Computed values

compound  case  theory  remark  core-level Ga 2p3/2 binding-energy shift (relative to the substrate's own line) [eV]  initial-state part of the Ga 2p3/2 shift (relative to the substrate's own line) [eV]  final-state (screening) part of the Ga 2p3/2 shift (relative to the substrate's own line) [eV]
clean GaN(10-10)  surface Ga atom (bonded to 3 N, and to O of the adsorbate; level with the adsorbate-free surface's top heavy atom; one of 2 alike) beside reacted RuO4 (split into O3Ru (on Ga and N) and O (on Ga)), adsorption density 1.01 nm⁻²  r²SCAN ΔSCF on r²SCAN+rVV10 geometries  its lab check passed, but had no case like this; other products may be lower  0.21  0.04  0.17